formula	symmetry	case	theory	result	lab value
SnBaSb<sub>2</sub>	I-42d, #122	-	GGA-PBE	magnetization M 0.00 μB per atom	-
DyLiNa<sub>2</sub>Cl<sub>6</sub>	R3, #146	ion: Li, by: interstitial	the learned potential PET-OMat (on structures that it relaxed and DFT didn't)	Li interstitial migration barrier (MLIP) 0.51 eV; 3D migration barrier of interstitial Li (machine-learning potential) 0.65 eV	-
YBF<sub>6</sub>	I-4, #82	-	r²SCAN	magnetization M 0.00 μB per atom	-
CaSO4	P6222	-	GGA-PBE	mass per unit volume 2.47 g cm⁻³; ΔE vs. competing phases 3 meV per atom; E<sub>coh</sub> 5.09 eV/atom	density = 2.58 g/cm³ (α-CaSO4 III (soluble anhydrite)); CaSO4 (Cmcm): cohesive energy = 2887.8 kJ/mol, or 4.9883 eV per atom (298 K, standard enthalpy of atomisation)
LiOH	P4/nmm, #129	-	rev-vdW-DF2	calculated monolayer E<sub>g</sub>,dir − E<sub>g</sub> 0.00 eV; single-layer E<sub>vac</sub> − E<sub>VBM</sub> (E<sub>vac</sub> − E<sub>F</sub> for a metal) 5.27 eV; vacuum-level shift from one side of a freestanding layer to the other 0.00 eV; calculated band gap increase from bulk to freestanding monolayer -0.40 eV; net sheet magnetisation of a free-standing layer 0 μB per nm²	-
NiCsBr<sub>3</sub>	P6<sub>3</sub>/mmc, #194	-	r²SCAN+rVV10	cell volume per atom 28.6 Å³ per atom	-
PdRbF<sub>3</sub>	Pm-3m, #221	-	GGA-PBEsol	ion-clamped dielectric constant 23.26; lowest zone-center optical phonon frequency 80 cm⁻¹; maximum phonon frequency ω<sub>max</sub> at Γ (with NAC) 450 cm⁻¹	-
MnGaB	Cmmm	-	r²SCAN	elastic shear modulus 92 GPa; Young's modulus 224 GPa	-